- hydroxylated monoclinic ZrO2(-111) surface (4.5 bridging OH/nm²), surface Zr atom (bonded to 6 O, and to Cl of the adsorbate; 1.6 Å below the adsorbate-free surface's top heavy atom) beside the adsorbed product of the step O-H* + TaCl5 → O-TaCl4* + HCl, coverage 0.75 × 10¹⁴ cm⁻²: PBEsol ΔSCF on r2SCAN+rVV10 geometries (remark: its lab check passed, but had no case like this; the product may have lower forms; less sure for a transition metal in a compound) ΔBE(Zr 3d5/2) vs. the substrate peak -0.20 eV
- gas-phase dissociative electron attachment e⁻ + GeH3(hmds) → GeH3 + hmds⁻, hmds: bis(trimethylsilyl)amido: PBE0-D3(BJ)//ωB97X-D3(BJ) (remark: not checked against measurements) thermochemical threshold Eth(0 K) 1.22 eV
- the aqueous cleavage of the Si-C bond of Si(CH3)(OH)2-CH3 (a cluster model of a low-k organosilicate) by F⁻, 3 further explicit waters, etchant at 1 mol/L, associative path: PBE0-D3(BJ)/SMD//B3LYP-D4 (remark: this method missed its lab check) activation free energy at 25 °C (largest rise from the reactants or any earlier minimum) 165.9 kJ/mol, common logarithm of the transition-state theory (TST) rate per bond per second in 1 molar etchant at 25 °C -16.3
- the reaction Cu(hfac)(cod)* → Cu(cyclo[CH2CH2CHCHCH2CHCHCH])(hfac)* + H* on Al-terminated θ-CuAl2(001) precovered with 3.8 C2H5 per nm², 1.83 nm² cell, cod: 1,5-cyclooctadiene, hfac: hexafluoroacetylacetonate: optB88-vdW//rev-vdW-DF2 (remark: the same calculation in rev-vdW-DF2 missed its lab check on clean surfaces' barriers; the surface itself rearranges; the layer rearranges into a higher form than its reference, and a lower one may exist; it binds differently on the clean surface) transition-state destabilization relative to the clean surface, both energies referenced to the gas (positive = less stable) 0.84 eV
- bare Cu(111), C atom (bonded to 2 H and 2 C; one of 2 alike) of intact adsorbed trimethyl(pyrrolidino)silane, coverage 0.67 per nm²: r2SCAN on r2SCAN+rVV10 geometries C Bader charge (ground state) -0.03 e, Bader charge of C with the core hole (hole charge included) -1.08 e, gain in QTAIM electron population of the adsorbate due to the core hole (exaggerates the charge transfer) 0.33
- (0001)-oriented β-Si3N4 covered by NH2 and NH species at respective areal densities of 6.0 and 6.0 per nm², etch step (*N)2(*NH)SiBr + HF(g) + H2O(g) → (*N)2(*NH)SiF + HBr(g) + H2O(g) (HF replacing Br, with H2O as the proton's relay), A_cell = 1.50 nm²: HSE06-D3(BJ)//r2SCAN+rVV10 (remark: not checked against measurements; a proton is already shared or passed in the adsorbed state) co-adsorption energy of the two reactant molecules (negative if bound) -1.34 eV
- amorphous 3:1:1 indium-gallium-zinc oxide, In atom (bonded to 4 O; 3.07 Å from the defect) at an O vacancy with one H 3.6 Å away (charge -1; as H on metal; the missing O was bonded to 3 In; the metals nearest to the vacant site are Ga at 1.7 Å, In at 1.7 Å, In at 2.3 Å, In at 3.1 Å and In at 3.1 Å): HSE06 on r2SCAN geometries (remark: such values missed their lab check, which had only other elements; a learned potential made the glass; it may ionize in a larger cell; metals trap two of the electrons, and in HSE06 such forms are almost never as stable as charge +1) ¹¹⁵In quadrupolar coupling constant C_Q 274 MHz
- wet-etch reaction in which aqueous F⁻ breaks the Si-Si bond of silicon modeled as a Si(OH)3-SiF3 cluster, microsolvated by 3 extra waters, 1 mol/L etchant, associative route: ωB97M-V/SMD//B3LYP-D4 (remark: this method missed its lab check) gas-phase electronic component of the free-energy barrier at 25 °C -168.0 kJ/mol, ΔΔG‡_solv (continuum model, 25 °C) 114.9 kJ/mol, ZPE contribution to ΔG‡ at 25 °C 14.0 kJ/mol, ΔH‡_thermal (25 °C, excl. ZPE) -4.9 kJ/mol, entropic component of the activation free energy (−TΔS, 25 °C) 66.8 kJ/mol
- C on O's site near the interface of amorphous SiO2 on amorphous InGaZnO4, 2.5 Å into the amorphous InGaZnO4 from interface 2: r²SCAN (remark: one site in one model; one charge is only metastable; the glass itself may hold the carrier; includes a wider rearrangement of the stack; an unsure charge correction; its depth differs with its charge; the same calculation in HSE06 missed its lab check) thermodynamic transition level ε(+4/-2) relative to the valence band maximum of amorphous InGaZnO4 1.77 eV
- amorphous SiOₓ with x = 1.5 (modelled as Si44O66), reaction Si-O + H2 → Si-H + H-O of one molecule with one Si-O bond, at one 1.66 Å bond picked for a low transition state, with the attacked Si bonded to 3 O and 1 Si, and the leaving O to 2 Si at an angle of 121° to the bond: r2SCAN on r2SCAN+rVV10 geometries (remark: not checked against measurements; the glass is a bond-switching model) reactant complex energy with respect to the isolated molecule and the empty glass 0.02 eV
- hydroxylated monoclinic HfO2(001) with 7.6 bridging OH per nm², ordered monolayer of the silanetriol C10H7F17O3Si (O-H* + R-Si(OH)3 → O-Si(OH)2R* + H2O, R = 1H,1H,2H,2H-perfluorodecyl), areal density 3.79 nm⁻², 1-molecule supercell: rev-vdW-DF2 (remark: the silanes aren't cross-linked) total number of gauche linkages in the tails 1 per cell, average number of bonds anchoring the adsorbate to the surface 3 per molecule, mean Si_ads–O_surf bond length 1.79 Å, d(O_mol–Hf_surf) 2.26 Å
- orthorhombic TiSi2 (titanium disilicide) [Cmcm, No. 63], Zr_Si, lowest-energy inequivalent site: r²SCAN Bader charge on Zr 0.94 e, local magnetic moment on Zr 0 Bohr magnetons, V_rel 14.5 Å^3, shortest zirconium-silicon distance 2.68 Å, shortest zirconium-titanium distance 2.72 Å
- clean GaAs(110), reaction NH3(g) → NH2* + H* (dissociative adsorption; NH2 goes to the Ga atom and H to the As atom) at two bonded surface atoms (bare Ga and bare As), 1.35 nm² cell: transition-state theory on rev-vdW-DF2//r2SCAN+rVV10 (remark: r2SCAN+rVV10 missed its lab check on barriers) log10 r (r in s⁻¹ per free site), from the gas phase at 1 Torr and 400 °C -4.1, log10 r (r in s⁻¹ per free site), from the gas phase at 1 Torr and 550 °C -2.9, log10 r (r in s⁻¹ per free site), from the gas phase at 1 Torr and 700 °C -2.0, log10 of the rate constant in s⁻¹ from the adsorbed state at 400 °C -1.2, log10 of the rate constant in s⁻¹ from the adsorbed state at 550 °C 1.4, log10 of the rate constant in s⁻¹ from the adsorbed state at 700 °C 3.2
- a shorted capacitor of wurtzite Al0.67Sc0.33N (0001) between Mo(110) electrodes, 8 cation planes thick, ordered alloy with zigzag chains of the rarer cation, bcc Mo strained to fit the film, single domain, with Si in place of all the outermost cations at its top interface, polarized toward the top interface: RPBE on r2SCAN+rVV10 geometries (remark: not checked against measurements) Ez in the film (+z along the out-of-plane polarization) 5.3 MV/cm
- c-boron nitride, Zn_i, in the energetically most favorable arrangement on its migration route: r²SCAN (remark: not checked against measurements) defect relaxation volume for q = 0 20.9 Å^3
- gas-phase dissociative electron attachment e⁻ + Sc(tBu)Cl2 → ScCl2⁻ + tBu: PBE0-D3(BJ)//ωB97X-D3(BJ) (remark: not checked against measurements) thermochemical threshold Eth(0 K) 1.11 eV
- hydroxylated α-Al2O3(0001) surface bearing 15.3 bridging OH per nm², reaction O-H* + O-W(NtBu)2(NMe2)* → (O)2W(NtBu)2* + HNMe2 (later ligand exchange; following O-H* + W(NtBu)2(NMe2)2 → O-W(NtBu)2(NMe2)* + HNMe2; the grafted W is bonded to one O and two OH of the surface), A_cell = 1.37 nm²: r2SCAN+rVV10 (remark: other bonds change too) change in zero-point energy on reaction to the separated products 0.01 eV
- NH3* → NH2* + H* on Cp-precovered Rh(211) (1.7 Cp/nm²), slab cell with a surface area of 1.78 nm²: optB88-vdW//rev-vdW-DF2 (remark: the same calculation in rev-vdW-DF2 missed its lab check on clean surfaces' barriers; the search may have missed a lower arrangement of the layer) forward barrier Ea,fwd, referenced to the adsorbed reactant 0.87 eV, ETS − E(separately adsorbed products) 1.34 eV
- transition state of the gas-phase protolysis Ta((CH3)3CN)(N(CH3)2)3 + N2H4 → Ta((CH3)3CN)(N(CH3)2)2(NH2NH) + HN(CH3)2, S = 0 pathway: ωB97X-D3(BJ) d(Ta–N) of the breaking bond 2.26 Å, Ta-N Mayer bond order (breaking bond) 0.55, d(H–N) of the breaking bond 1.19 Å, H-N Mayer bond order (breaking bond) 0.57, forming Ta–N bond length 2.28 Å, Mayer bond order of the developing tantalum–nitrogen bond 0.73
- the gas-phase protolysis WH2Cl3 + H2 → WH3Cl2 + HCl: ωB97X-D3(BJ) d(H–H) of the reacting bond in the second reactant 0.76 Å, MBO(H–H) for the reacting bond in the second reactant 1.00
- bare AlN (10-10) substrate, C atom (bonded to 3 H and C; C-C 1.53 Å; one of 3 alike) of intact adsorbed SiH3(NiPr2), coverage 1.08 × 10¹⁴ cm⁻²: HSE06 ΔSCF on r2SCAN+rVV10 geometries (remark: its lab check passed, but had no case like this; at best metastable, as a reacted form is lower) C 1s binding energy (referenced to the vacuum level of the adsorbate-free surface, calibrated to one measured line) 290.69 eV
- supported cluster of 4 niobium atoms on bare β-Mo2N(001), lowest-energy structure found, unreacted with the surface: PBEsol (remark: the same calculation in r2SCAN+rVV10 missed its lab check; rests on an intact structure that is metastable against reacting with the surface) detachment energy of one atom to an isolated adatom 1.55 eV, dissociation energy into adsorbed 2-atom and 2-atom clusters 1.75 eV
- monoclinic InGaZnO4 (indium gallium zinc oxide) [P2/m, No. 10], Al_Ga-F_i associate, no cation disorder, net spin moment per supercell 2 μB in charge state +1 and 1 μB in charge state 0: HSE06 (remark: the same atoms are lower as another defect; such energies were too low in their lab check) vertical emission energy for recombination of a conduction band electron with the defect in charge state +1 1.18 eV, E_abs for hole photoemission to the valence band from q = +1 (vertical) 1.84 eV
- tetragonal Al1 In1 P2 [P-4m2, No. 115], N_i: G0W0 from r2SCAN + r2SCAN relaxation energies (remark: a lower state may be missing; not converged with the cell's size; not checked against measurements) (-1/0) defect level above the top of the valence band 1.15 eV